The etch step (*Si)2(*SiH)SnF + HF(g) + H2O(g) → (*Si)2SnF2 + *SiH2 + H2O(g) (HF breaking the Sn-Si dimer bond, with H2O as the proton's relay; Sn in place of the reacting Si atom) on H-terminated Si(100)-(2×1) (one H per dimer atom) (1.18 nm² slab model) was studied in HSE06-D3(BJ)//r2SCAN+rVV10 (remark: its k-points omit Γ, so the gap may be too wide), where its lowest unoccupied energy level of the slab relative to vacuum after the reaction step and removal of any gaseous product equals -3.88 eV.